{"formula": "HfNiAl", "sg": "P-62m", "case": "Ag substituting for Ni (6-fold site), 1 in 9", "xc": "PBEsol", "substitution energy [eV]": 1.8}
{"formula": "In2Ni(0 1 0) surface", "sg": "Fddd", "case": "11.7-Å-thick slab", "xc": "r2SCAN+rVV10", "electronic density of states near the Fermi level (within about 0.2 eV) [states/eV per atom]": 0.438}
{"formula": "In3La9N2", "sg": "P-3m1", "xc": "optB88-vdW", "electronic density of states near the Fermi level (within about 0.4 eV) [states/eV per atom]": 0.838}
{"formula": "Bi2Pd3S2", "sg": "I213", "case": "neutral Bi self-interstitial (Bi_i), 28-atom simulation cell", "xc": "HISS", "electronic density of states near the Fermi level (within about 0.4 eV) [states/eV per atom]": 0.256}
{"formula": "ZrCaP2", "case": "(11-20)-oriented film, ~9 Å thick, indexed on the ordered crystal's axes", "xc": "optB88-vdW", "work function Φ [eV]": 3.8}
{"formula": "Ni4Pt3Co2", "sg": "C2/m", "xc": "PBEsol", "min. optical phonon freq. at Γ (imag. as negative) [cm^-1]": 111.1}
{"formula": "PtRhScMg(1 1 0) surface", "sg": "F-43m", "case": "4.5-Å-thick slab", "xc": "PET-MAD-S 1.6 (machine-learned potential)", "γ_surf [J m-2]": 1.5}
{"formula": "MoTa3N4(1 1 0) surface", "sg": "P2/m", "case": "10.0-Å-thick slab", "xc": "PBEsol", "γ_surf [J m-2]": 2.4}
{"formula": "RbKPdC2", "sg": "P3m1", "case": "B substituting for C (site 2 of 2), 1 in 12", "xc": "r2SCAN", "unit cell dimension a [Å]": 5.286, "length of lattice vector c [Å]": 5.292, "average distance from the dopant atom to the nearest neighboring atom [Å]": 1.405, "relative change in volume per atom [%]": 1.528}
{"formula": "MoMgN2", "sg": "P63/mmc", "case": "Cr replacing Mo (Cr_Mo), 12.5% Cr-doped", "xc": "r2SCAN", "unit cell dimension a [Å]": 2.896, "length of lattice vector c [Å]": 10.49, "average nearest-neighbor distance at the 6-coordinate dopant site [Å]": 2.074, "relative change in volume per atom [%]": -1.254}
{"formula": "Cu2MgCaP2(11-20) surface", "sg": "P-3m1", "case": "7.9-Å-thick slab", "xc": "HSE06", "ionization potential [eV]": 3.8}
{"formula": "In2SSe2", "sg": "C2/m", "case": "freestanding sheet, 1 monolayer", "xc": "HISS", "calculated smallest valence-to-conduction band gap at the same k-point [eV]": 2.796, "directionally averaged hole effective mass (harmonic mean) [m0]": 0.347}
{"formula": "PdRb2H2(0 0 1) surface", "sg": "I4/mmm", "case": "12.7-Å-thick slab", "xc": "r2SCAN", "ionization potential [eV]": 1.9}
{"formula": "Ti2Zr2GeSi", "sg": "P4mm", "case": "neutral Si-on-Ge antisite defect (Si_Ge), 24-atom simulation cell", "xc": "MGGAC", "electronic density of states near the Fermi level (within about 0.4 eV) [states/eV per atom]": 0.743}
{"formula": "Ag3Cu3Al", "sg": "R3m", "case": "In substituting for Ag (site 3 of 3), 1 in 12", "xc": "r2SCAN", "unit cell dimension a [Å]": 2.791, "length of lattice vector c [Å]": 45.91, "average nearest-neighbor distance at the 12-coordinate dopant site [Å]": 2.784, "relative change in volume per atom [%]": 0.955}
{"formula": "BaMn2PAs", "sg": "I4mm", "xc": "r2SCAN+rVV10", "remark": "doubtful: it relaxed to a cell whose proportions differ from the given one's by over 8%", "electronic density of states near the Fermi level (within about 0.4 eV) [states/eV per atom]": 0.604, "spin polarisation near the Fermi level [%]": -21.87, "largest single-site spin moment (m_max) [μB]": 3.925}
{"formula": "IrV3Ti2", "sg": "R-3m", "xc": "PET-MAD-S 1.6 (machine-learned potential)", "mean atomic volume [Å^3/atom]": 15}
{"formula": "WSi(0 0 1) surface", "sg": "P4/nmm", "case": "11.2-Å-thick slab", "xc": "rev-vdW-DF2", "electronic density of states near the Fermi level (within about 0.2 eV) [states/eV per atom]": 0.836}
{"formula": "Al2In3P4As(1 0 0) surface", "sg": "Imm2", "case": "8.1-Å-thick slab", "xc": "AM05", "remark": "doubtful: it includes the strain energy of another functional's geometry", "γ_surf [J m-2]": 0.7}
{"formula": "MnFe6Ga6", "sg": "Immm", "case": "neutral Ga vacancy (6-fold site), 26-atom cell", "xc": "PBEsol", "electronic density of states near the Fermi level (within about 0.4 eV) [states/eV per atom]": 0.598, "spin polarisation near the Fermi level [%]": -14.70, "M_tot per cell [μB]": 27.83, "largest single-site spin moment (m_max) [μB]": 3.248}
{"formula": "PbAgSeF", "sg": "P4/nmm", "xc": "PET-MAD-S 1.6 (machine-learned potential)", "mean atomic volume [Å^3/atom]": 20}
{"formula": "Rh5PdSe8", "sg": "I-4m2", "case": "neutral Rh vacancy (4-fold site), 28-atom cell", "xc": "r2SCAN", "electronic density of states near the Fermi level (within about 0.4 eV) [states/eV per atom]": 0.553}
{"formula": "Mn2Fe4GeGa", "sg": "Amm2", "xc": "LDA", "electronic density of states near the Fermi level (within about 0.4 eV) [states/eV per atom]": 1.009, "spin polarisation near the Fermi level [%]": 1.26, "largest single-site spin moment (m_max) [μB]": 1.742}
{"formula": "InZnHf4N2", "sg": "P-6m2", "case": "neutral Zn-on-In antisite defect (Zn_In), 32 atoms per supercell, pure elements as reference", "xc": "HSE06", "remark": "doubtful: it includes the strain energy of another functional's geometry", "energy of formation [eV]": 0.3}
{"formula": "Ag2SrTe2(11-20) surface", "sg": "P-3m1", "case": "13.9-Å-thick slab", "xc": "HISS", "CBM depth below vacuum [eV]": 2.8}
{"formula": "RuN2", "sg": "Pnnm", "case": "Cd substituting for Ru, 1 in 8", "xc": "HSE06", "electronic density of states near the Fermi level (within about 0.4 eV) [states/eV per atom]": 0.158}
{"formula": "Sn4AuNi2", "sg": "R-3m", "case": "Ag replacing Ni (Ag_Ni), site fraction 1/8", "xc": "PBEsol", "electronic density of states near the Fermi level (within about 0.4 eV) [states/eV per atom]": 0.389}
{"formula": "SnNiY", "sg": "P31m", "xc": "PBEsol", "electronic density of states near the Fermi level (within about 0.4 eV) [states/eV per atom]": 0.440}
{"formula": "HfTaSeTeS2", "sg": "Pm", "xc": "r2SCAN", "electronic density of states near the Fermi level (within about 0.4 eV) [states/eV per atom]": 0.401}
{"formula": "Ta2Nb4CN5", "sg": "C2/m", "case": "(100) surface, 11.3 Å film", "xc": "r2SCAN", "average nearest-neighbor distance [Å]": 2.144, "vertical distance between the film's topmost and bottommost nuclei [Å]": 9.720, "shortest interatomic contact [Å]": 2.035}
{"formula": "FeLiCs2Cl6", "case": "(110)-oriented film, ~14 Å thick, outermost Cl replaced by F", "xc": "PBEsol", "ionization potential [eV]": 6.0}
{"formula": "Al5Ga3Sb8", "sg": "R3m", "xc": "r2SCAN", "formation enthalpy [eV atom⁻¹]": -0.3}